trigonal Zn₂MgO₃(112̄0) surface [P3̄m1], thickness t = 9.0 Å by r²SCAN+D3(BJ) → surface energy per unit area 2.2 J/m2